Relaxed structures from a DFT study of interstitial Mg at the threading edge (a-type) dislocation in AlN (P63mc)

They can include metastable forms and reference structures, such as a clean host or a free molecule. Learned potentials proposed many of the starting structures, and made any amorphous part.

The defect in the dipole's cell (Al340MgN340, charge -2), relaxed in r2SCAN:
681
Lattice="26.4386 0 -0.0002 1.6211 26.9622 -0.0001 0 0 9.9566" pbc="T T T"
Al 26.379 19.297 0.002
Al 19.703 22.057 0
N 8.979 9.048 1.827
N 19.277 16.431 1.85
N 20.755 19.033 1.78
N 23.588 19.016 1.823
N 19.717 21.944 1.822
N 22.199 0.131 1.904
N 18.908 0.157 1.902
N 25.534 0.288 1.898
N 15.57 0.362 1.897
N 2.409 0.46 1.899
N 5.709 0.621 1.901
N 12.255 0.57 1.898
N 8.979 0.679 1.901
N 20.568 2.8 1.896
N 23.81 2.827 1.901
N 17.32 2.881 1.9
N 0.657 2.956 1.9
N 3.971 3.127 1.902
N 14.015 3.067 1.901
N 7.323 3.322 1.905
N 10.664 3.296 1.904
N 19.009 5.501 1.897
N 22.184 5.471 1.896
N 25.374 5.525 1.899
N 15.805 5.618 1.903
N 2.168 5.66 1.904
N 12.522 5.837 1.911
N 5.468 5.878 1.912
N 8.978 6.245 1.939
N 20.656 8.18 1.888
N 23.717 8.184 1.889
N 17.615 8.265 1.889
N 26.77 8.28 1.891
N 14.623 8.439 1.886
N 3.333 8.467 1.887
N 11.747 8.719 1.864
N 6.205 8.755 1.862
N 19.206 10.944 1.879
N 22.185 10.886 1.879
N 25.168 10.945 1.883
N 1.68 11.117 1.884
N 16.263 11.109 1.881
N 13.363 11.344 1.878
N 4.584 11.366 1.879
N 7.482 11.606 1.865
N 10.475 11.597 1.865
N 20.708 13.616 1.867
N 23.659 13.612 1.871
N 17.786 13.781 1.872
N 26.589 13.771 1.878
N 3.057 14.011 1.884
N 14.881 14.004 1.878
N 5.984 14.219 1.879
N 11.963 14.212 1.876
N 8.976 14.287 1.876
N 22.179 16.274 1.853
N 25.089 16.405 1.865
N 1.543 16.667 1.884
N 16.384 16.672 1.872
N 4.481 16.862 1.883
N 13.454 16.863 1.878
N 7.469 16.963 1.883
N 10.473 16.963 1.881
N 17.933 19.331 1.858
N 26.415 19.318 1.886
N 2.923 19.504 1.885
N 14.997 19.52 1.874
N 5.931 19.623 1.886
N 12.001 19.632 1.882
N 8.968 19.667 1.886
N 24.533 21.904 1.86
N 16.717 22.13 1.855
N 27.601 22.093 1.879
N 4.276 22.234 1.889
N 7.404 22.321 1.891
N 10.527 22.333 1.889
N 13.636 22.268 1.882
N 18.711 24.625 1.894
N 25.631 24.582 1.911
N 2.501 24.765 1.897
N 15.408 24.833 1.89
N 5.752 24.91 1.896
N 8.971 24.986 1.896
N 12.177 24.961 1.894
N 22.171 24.34 2.05
Al 22.186 1.933 2.474
Al 18.937 1.96 2.473
Al 15.638 2.149 2.478
Al 25.475 2.07 2.48
Al 2.344 2.241 2.481
Al 5.673 2.417 2.481
Al 12.309 2.365 2.479
Al 8.989 2.486 2.48
Al 20.589 4.593 2.479
Al 23.786 4.62 2.482
Al 0.578 4.739 2.485
Al 17.387 4.674 2.481
Al 3.854 4.907 2.488
Al 14.129 4.851 2.486
Al 7.224 5.109 2.504
Al 10.784 5.076 2.51
Al 19.108 7.295 2.484
Al 22.186 7.264 2.484
Al 25.273 7.317 2.487
Al 1.903 7.445 2.491
Al 16.054 7.409 2.487
Al 4.901 7.634 2.493
Al 13.059 7.599 2.491
Al 7.715 7.932 2.499
Al 10.224 7.906 2.496
Al 20.68 9.972 2.482
Al 23.692 9.976 2.484
Al 17.687 10.061 2.483
Al 26.693 10.074 2.487
Al 14.737 10.237 2.483
Al 3.213 10.26 2.487
Al 6.112 10.523 2.484
Al 11.835 10.495 2.481
Al 8.976 10.743 2.481
Al 19.207 12.733 2.478
Al 22.183 12.671 2.478
Al 25.163 12.733 2.482
Al 1.667 12.911 2.484
Al 16.273 12.907 2.479
Al 13.363 13.133 2.481
Al 4.579 13.15 2.485
Al 10.453 13.346 2.486
Al 7.494 13.354 2.487
Al 20.692 15.395 2.471
Al 23.665 15.39 2.476
Al 17.774 15.573 2.474
Al 26.597 15.561 2.482
Al 3.062 15.805 2.486
Al 14.87 15.799 2.478
Al 5.997 15.992 2.487
Al 11.942 15.986 2.484
Al 8.971 16.056 2.486
Al 22.18 18.045 2.457
Al 19.284 18.207 2.478
Al 25.061 18.188 2.475
Al 1.496 18.466 2.488
Al 16.417 18.47 2.473
Al 4.451 18.648 2.486
Al 7.458 18.743 2.485
Al 10.478 18.744 2.483
Al 13.475 18.65 2.48
Al 20.952 20.776 2.547
Al 18.148 21.111 2.479
Al 26.124 21.106 2.479
Al 2.749 21.289 2.477
Al 15.145 21.308 2.473
Al 5.857 21.408 2.479
Al 12.067 21.419 2.476
Al 8.967 21.452 2.479
Al 23.981 23.619 2.482
Al 20.378 23.652 2.482
Al 17.006 23.901 2.46
Al 27.331 23.859 2.47
Al 4.155 24.015 2.476
Al 7.375 24.108 2.477
Al 10.567 24.122 2.476
Al 13.764 24.054 2.471
Al 22.172 26.181 2.479
Al 18.824 26.402 2.47
Al 25.518 26.356 2.47
Al 2.405 26.541 2.476
Al 15.497 26.618 2.471
Al 5.707 26.698 2.477
Al 8.973 26.781 2.477
Al 12.219 26.755 2.475
Al 23.29 20.746 2.588
N 7.685 7.841 4.349
N 10.257 7.822 4.349
N 8.975 10.714 4.337
N 20.678 15.358 4.346
N 22.143 17.997 4.31
N 25.091 18.124 4.349
N 19.303 18.19 4.344
N 18.93 1.994 4.386
N 22.191 1.969 4.387
N 25.481 2.103 4.388
N 15.632 2.176 4.388
N 2.349 2.274 4.39
N 5.678 2.446 4.395
N 12.301 2.395 4.393
N 8.988 2.51 4.395
N 20.59 4.611 4.385
N 23.788 4.639 4.386
N 17.387 4.693 4.387
N 0.577 4.761 4.387
N 3.852 4.93 4.393
N 14.129 4.873 4.392
N 7.236 5.139 4.4
N 10.758 5.114 4.4
N 19.111 7.294 4.377
N 22.187 7.266 4.378
N 25.27 7.318 4.378
N 1.89 7.439 4.377
N 16.066 7.4 4.376
N 4.869 7.61 4.37
N 13.088 7.575 4.37
N 17.68 10.044 4.371
N 20.677 9.959 4.371
N 23.695 9.964 4.372
N 26.7 10.059 4.374
N 3.22 10.239 4.373
N 14.73 10.216 4.372
N 6.116 10.494 4.362
N 11.83 10.466 4.362
N 22.182 12.649 4.363
N 19.194 12.708 4.363
N 25.175 12.71 4.367
N 1.688 12.884 4.372
N 16.257 12.883 4.368
N 4.595 13.127 4.371
N 13.347 13.108 4.368
N 7.502 13.332 4.361
N 10.444 13.324 4.36
N 23.67 15.359 4.353
N 17.762 15.549 4.36
N 26.622 15.523 4.366
N 3.08 15.781 4.374
N 14.854 15.774 4.367
N 6.008 15.974 4.37
N 8.971 16.041 4.368
N 11.931 15.968 4.367
N 1.507 18.444 4.375
N 16.413 18.447 4.359
N 4.46 18.634 4.376
N 13.469 18.635 4.37
N 7.462 18.735 4.375
N 10.476 18.735 4.373
N 23.31 20.629 4.422
N 18.173 21.102 4.357
N 26.143 21.102 4.386
N 2.761 21.288 4.385
N 15.148 21.304 4.376
N 5.863 21.409 4.382
N 12.067 21.418 4.378
N 8.969 21.454 4.381
N 20.353 23.62 4.389
N 24.017 23.653 4.418
N 16.996 23.913 4.376
N 27.349 23.885 4.388
N 4.164 24.034 4.387
N 7.379 24.123 4.386
N 10.567 24.134 4.384
N 13.76 24.066 4.382
N 22.17 26.242 4.414
N 18.818 26.421 4.382
N 25.529 26.399 4.386
N 2.415 26.577 4.388
N 15.488 26.646 4.385
N 5.714 26.725 4.389
N 8.975 26.803 4.389
N 12.215 26.777 4.387
Al 12.539 5.839 4.947
Al 5.45 5.884 4.947
Al 8.977 6.296 4.867
Al 8.978 8.989 4.95
Al 22.168 16.276 4.947
Al 22.181 24.357 4.941
Al 22.196 0.145 4.963
Al 18.911 0.167 4.96
Al 25.521 0.305 4.966
Al 15.587 0.368 4.961
Al 2.401 0.483 4.968
Al 5.707 0.64 4.967
Al 12.263 0.585 4.963
Al 8.982 0.693 4.965
Al 20.569 2.805 4.965
Al 23.805 2.839 4.964
Al 17.328 2.891 4.962
Al 0.648 2.974 4.967
Al 3.964 3.149 4.966
Al 14.025 3.082 4.963
Al 7.322 3.343 4.96
Al 10.668 3.317 4.958
Al 19.016 5.503 4.965
Al 22.184 5.474 4.967
Al 25.366 5.532 4.966
Al 15.82 5.621 4.962
Al 2.153 5.669 4.964
Al 20.658 8.175 4.97
Al 23.715 8.181 4.971
Al 17.62 8.256 4.97
Al 26.764 8.274 4.972
Al 14.632 8.422 4.971
Al 3.325 8.453 4.974
Al 6.208 8.719 4.964
Al 11.745 8.684 4.963
Al 19.202 10.933 4.97
Al 22.185 10.878 4.971
Al 25.171 10.936 4.973
Al 1.687 11.101 4.974
Al 16.257 11.094 4.97
Al 4.594 11.345 4.973
Al 13.353 11.322 4.97
Al 7.492 11.579 4.971
Al 10.463 11.568 4.969
Al 20.703 13.606 4.966
Al 23.661 13.604 4.969
Al 17.779 13.771 4.966
Al 26.6 13.754 4.973
Al 3.069 13.994 4.973
Al 14.87 13.986 4.968
Al 5.995 14.201 4.974
Al 11.951 14.193 4.971
Al 8.975 14.272 4.972
Al 19.29 16.439 4.964
Al 25.095 16.386 4.97
Al 1.544 16.655 4.971
Al 16.386 16.659 4.962
Al 4.486 16.849 4.975
Al 13.451 16.849 4.97
Al 7.47 16.953 4.975
Al 10.471 16.953 4.973
Al 23.565 18.971 4.972
Al 20.83 19.18 4.967
Al 17.972 19.32 4.95
Al 26.378 19.311 4.963
Al 2.908 19.498 4.976
Al 15.016 19.509 4.968
Al 5.926 19.618 4.976
Al 12.008 19.625 4.972
Al 8.969 19.663 4.974
Al 19.945 21.776 4.978
Al 24.431 21.858 5.004
Al 16.77 22.127 4.982
Al 27.574 22.098 4.98
Al 4.265 22.241 4.975
Al 7.402 22.326 4.973
Al 10.532 22.337 4.971
Al 13.654 22.269 4.97
Al 18.745 24.595 4.959
Al 25.611 24.593 4.959
Al 2.486 24.785 4.968
Al 15.427 24.842 4.961
Al 5.747 24.927 4.97
Al 8.972 24.998 4.968
Al 12.185 24.971 4.966
N 11.747 8.719 6.842
N 6.205 8.755 6.841
N 8.979 9.048 6.805
N 7.482 11.607 6.843
N 10.475 11.597 6.843
N 20.708 13.607 6.845
N 23.664 13.597 6.847
N 22.191 16.229 6.813
N 19.294 16.445 6.844
N 25.095 16.393 6.849
N 23.588 18.95 6.832
N 20.879 19.083 6.821
N 17.966 19.334 6.831
N 19.873 21.938 6.806
N 22.211 0.131 6.873
N 18.898 0.164 6.87
N 25.532 0.282 6.877
N 15.566 0.367 6.873
N 2.408 0.457 6.877
N 5.708 0.62 6.879
N 12.256 0.568 6.877
N 8.98 0.678 6.88
N 20.57 2.798 6.877
N 23.81 2.826 6.876
N 17.32 2.883 6.876
N 0.656 2.954 6.878
N 3.97 3.126 6.88
N 14.014 3.069 6.878
N 7.323 3.321 6.883
N 10.665 3.295 6.882
N 19.009 5.501 6.875
N 22.184 5.47 6.874
N 25.374 5.524 6.876
N 15.805 5.618 6.88
N 2.168 5.659 6.882
N 12.521 5.837 6.889
N 5.468 5.877 6.89
N 8.978 6.245 6.917
N 20.656 8.178 6.866
N 23.717 8.182 6.867
N 17.615 8.265 6.867
N 26.771 8.278 6.868
N 14.624 8.44 6.864
N 3.334 8.466 6.865
N 19.206 10.942 6.857
N 22.185 10.882 6.857
N 25.17 10.94 6.86
N 1.681 11.115 6.863
N 16.264 11.111 6.86
N 13.363 11.344 6.856
N 4.584 11.366 6.858
N 17.789 13.786 6.854
N 26.591 13.766 6.859
N 3.057 14.011 6.862
N 14.882 14.006 6.857
N 5.985 14.219 6.857
N 11.963 14.212 6.855
N 8.976 14.287 6.854
N 1.543 16.667 6.861
N 16.389 16.676 6.85
N 4.482 16.863 6.862
N 13.457 16.863 6.856
N 7.469 16.963 6.861
N 10.474 16.963 6.859
N 26.403 19.312 6.852
N 2.918 19.506 6.862
N 15.014 19.515 6.854
N 5.929 19.623 6.865
N 12.007 19.631 6.861
N 8.97 19.666 6.864
N 24.367 21.845 6.899
N 16.776 22.113 6.875
N 27.552 22.081 6.879
N 4.263 22.231 6.872
N 7.402 22.319 6.871
N 10.531 22.332 6.869
N 13.654 22.263 6.867
N 22.173 24.346 6.901
N 18.696 24.643 6.858
N 25.632 24.567 6.865
N 2.497 24.759 6.873
N 15.413 24.827 6.868
N 5.751 24.908 6.875
N 8.971 24.985 6.875
N 12.18 24.958 6.873
Al 20.696 15.385 7.44
Al 23.673 15.37 7.449
Al 17.785 15.588 7.445
Al 22.165 17.979 7.412
Al 19.379 18.273 7.393
Al 16.454 18.478 7.442
Al 23.064 20.599 7.444
Al 18.345 21.115 7.383
Al 15.185 21.301 7.441
Al 20.309 23.6 7.405
Al 17.02 23.895 7.433
Al 13.771 24.05 7.448
Al 18.818 26.409 7.44
Al 15.499 26.615 7.447
Al 22.19 1.932 7.459
Al 18.934 1.963 7.457
Al 25.473 2.066 7.458
Al 2.343 2.239 7.46
Al 15.636 2.152 7.453
Al 5.673 2.416 7.459
Al 12.31 2.365 7.457
Al 8.989 2.485 7.458
Al 20.59 4.593 7.459
Al 23.786 4.618 7.46
Al 0.577 4.738 7.463
Al 17.386 4.675 7.46
Al 3.854 4.905 7.466
Al 14.128 4.852 7.463
Al 7.223 5.108 7.482
Al 10.784 5.076 7.487
Al 19.107 7.295 7.463
Al 22.186 7.264 7.462
Al 25.273 7.316 7.465
Al 1.903 7.444 7.469
Al 16.054 7.409 7.466
Al 4.901 7.634 7.471
Al 13.059 7.6 7.469
Al 7.716 7.932 7.477
Al 10.225 7.906 7.474
Al 20.679 9.97 7.46
Al 23.693 9.974 7.462
Al 17.686 10.06 7.461
Al 26.695 10.071 7.465
Al 14.737 10.239 7.462
Al 3.214 10.259 7.465
Al 6.112 10.523 7.462
Al 11.836 10.495 7.459
Al 8.976 10.743 7.459
Al 19.206 12.731 7.455
Al 22.184 12.666 7.454
Al 25.167 12.725 7.46
Al 1.67 12.909 7.463
Al 16.275 12.911 7.456
Al 13.364 13.134 7.459
Al 4.579 13.151 7.463
Al 10.454 13.346 7.464
Al 7.495 13.354 7.465
Al 26.603 15.555 7.461
Al 3.063 15.806 7.463
Al 14.876 15.803 7.454
Al 5.997 15.993 7.465
Al 11.944 15.987 7.461
Al 8.972 16.056 7.464
Al 25.075 18.168 7.465
Al 1.49 18.468 7.458
Al 4.448 18.649 7.463
Al 7.458 18.744 7.463
Al 10.482 18.745 7.461
Al 13.487 18.651 7.455
Al 26.05 21.076 7.461
Al 2.727 21.285 7.459
Al 5.851 21.407 7.459
Al 12.078 21.417 7.454
Al 8.969 21.452 7.458
Al 24.012 23.618 7.469
Al 27.328 23.856 7.456
Al 4.153 24.014 7.455
Al 7.374 24.107 7.456
Al 10.569 24.121 7.454
Al 22.167 26.208 7.457
Al 25.519 26.346 7.456
Al 2.404 26.537 7.456
Al 5.706 26.696 7.456
Al 8.974 26.78 7.455
Al 12.22 26.753 7.453
N 4.869 7.61 9.348
N 13.087 7.577 9.348
N 7.685 7.841 9.328
N 10.257 7.822 9.328
N 17.679 10.044 9.35
N 20.677 9.958 9.349
N 14.729 10.217 9.35
N 6.116 10.494 9.34
N 11.83 10.467 9.34
N 8.974 10.713 9.315
N 22.184 12.645 9.341
N 19.192 12.706 9.341
N 25.181 12.703 9.346
N 16.255 12.884 9.346
N 4.595 13.126 9.349
N 13.346 13.109 9.346
N 7.502 13.332 9.339
N 10.443 13.324 9.338
N 20.683 15.347 9.325
N 23.687 15.336 9.331
N 26.617 15.535 9.346
N 17.759 15.552 9.333
N 14.854 15.775 9.344
N 6.008 15.974 9.349
N 8.971 16.041 9.346
N 11.93 15.968 9.345
N 22.202 17.906 9.288
N 19.318 18.202 9.293
N 25.064 18.159 9.336
N 1.5 18.44 9.35
N 16.43 18.448 9.337
N 13.474 18.633 9.347
N 22.954 20.675 9.285
N 18.271 21.074 9.32
N 15.167 21.291 9.346
N 24.125 23.611 9.342
N 20.191 23.663 9.312
N 22.166 26.366 9.336
N 18.918 2.02 9.368
N 22.206 1.988 9.369
N 25.483 2.102 9.366
N 15.625 2.19 9.365
N 2.349 2.272 9.368
N 5.678 2.445 9.373
N 12.299 2.397 9.371
N 8.988 2.51 9.373
N 20.591 4.617 9.363
N 23.792 4.644 9.364
N 17.383 4.701 9.365
N 0.578 4.761 9.366
N 3.852 4.93 9.371
N 14.126 4.878 9.37
N 7.236 5.139 9.378
N 10.757 5.115 9.378
N 19.111 7.296 9.355
N 22.188 7.267 9.356
N 25.271 7.319 9.356
N 1.89 7.439 9.355
N 16.064 7.403 9.354
N 23.696 9.963 9.35
N 26.702 10.057 9.352
N 3.22 10.24 9.352
N 1.687 12.887 9.351
N 3.08 15.78 9.351
N 4.457 18.634 9.354
N 7.46 18.735 9.353
N 10.477 18.734 9.351
N 26.052 21.057 9.358
N 2.733 21.281 9.36
N 5.855 21.408 9.36
N 12.073 21.415 9.355
N 8.969 21.453 9.358
N 16.985 23.916 9.358
N 27.354 23.875 9.368
N 4.163 24.031 9.365
N 7.378 24.121 9.364
N 10.567 24.133 9.362
N 13.76 24.064 9.36
N 25.528 26.39 9.368
N 18.805 26.463 9.359
N 2.414 26.571 9.366
N 15.486 26.648 9.363
N 5.713 26.723 9.368
N 8.975 26.801 9.367
N 12.215 26.776 9.366
Al 8.978 6.296 9.845
Al 18.929 0.189 9.93
Al 22.18 0.154 9.931
Al 25.517 0.302 9.943
Al 15.578 0.389 9.94
Al 2.4 0.481 9.946
Al 5.706 0.639 9.945
Al 12.261 0.587 9.941
Al 8.982 0.692 9.943
Al 20.571 2.808 9.938
Al 23.81 2.844 9.944
Al 17.322 2.901 9.942
Al 0.649 2.974 9.945
Al 3.964 3.148 9.944
Al 14.02 3.088 9.941
Al 7.322 3.342 9.938
Al 10.667 3.318 9.937
Al 19.015 5.505 9.943
Al 22.185 5.475 9.944
Al 25.369 5.534 9.945
Al 15.817 5.625 9.94
Al 2.153 5.669 9.942
Al 12.537 5.842 9.925
Al 5.45 5.883 9.925
Al 20.658 8.174 9.948
Al 23.716 8.18 9.949
Al 17.619 8.256 9.948
Al 14.631 8.424 9.949
Al 6.208 8.719 9.943
Al 11.744 8.685 9.942
Al 8.977 8.989 9.928
Al 19.201 10.931 9.948
Al 22.185 10.874 9.949
Al 16.257 11.094 9.948
Al 13.352 11.322 9.948
Al 7.492 11.579 9.949
Al 10.463 11.568 9.948
Al 20.702 13.595 9.945
Al 23.669 13.588 9.95
Al 17.778 13.769 9.942
Al 14.868 13.986 9.946
Al 11.95 14.193 9.949
Al 8.974 14.272 9.95
Al 22.191 16.212 9.948
Al 19.285 16.417 9.925
Al 25.086 16.402 9.948
Al 16.382 16.657 9.94
Al 13.449 16.847 9.948
Al 20.868 18.905 9.923
Al 23.527 19.026 9.925
Al 17.98 19.304 9.934
Al 15.02 19.502 9.943
Al 12.01 19.624 9.949
Al 24.32 21.843 9.922
Al 16.769 22.119 9.918
Al 27.525 22.08 9.943
Al 4.25 22.236 9.95
Al 7.398 22.325 9.95
Al 10.534 22.335 9.947
Al 13.661 22.265 9.942
Mg 22.178 24.326 9.889
Al 25.616 24.57 9.949
Al 18.698 24.669 9.932
Al 2.486 24.777 9.949
Al 15.417 24.844 9.94
Al 5.745 24.924 9.948
Al 8.972 24.997 9.947
Al 12.184 24.97 9.944
Al 26.766 8.274 9.951
Al 3.325 8.453 9.952
Al 25.174 10.932 9.952
Al 1.687 11.103 9.952
Al 4.594 11.345 9.951
Al 26.598 13.76 9.951
Al 3.07 13.994 9.952
Al 5.995 14.201 9.952
Al 1.546 16.653 9.952
Al 4.485 16.849 9.954
Al 7.47 16.953 9.953
Al 10.471 16.953 9.951
Al 2.903 19.494 9.955
Al 5.923 19.618 9.954
Al 8.969 19.663 9.952
